Calculated properties

Ni₃RuGeSi (Pmn2₁)
functional: LDA
remark: doubtful: it includes the strain energy of another functional's geometry
Ni₄GeSi–Ru₄GeSi mixing energy (Pmn21 endmembers as reference): -16.90 meV/atom